DFT results

Formula, Space group, Functional, Result
CdHg2MgTe4, P4mm, PET-MAD-S 1.6 (machine-learned potential), bulk modulus B 48 GPa
Cu3O4Zn, Pm-3n, SevenNet-l3i5 (machine-learned potential), lowest optical-branch frequency at the BZ center (negative for an imaginary mode) -276.6 cm⁻¹